Simulation summary

Compound & Symmetry & Method & Calculated minimum vertical band gap [eV] \\
\hline
SnCN$_2$H$_5$Cl$_3$ & Amm2 & HSE06@PBE & 2.326 \\